Calculated properties

Zr$_3$Cu in Cmcm by DFT-r2SCAN => Im ε$_{inter}$ at ħω = 3 eV 14, Im ε$_{inter}$ at ħω = 5 eV 9.2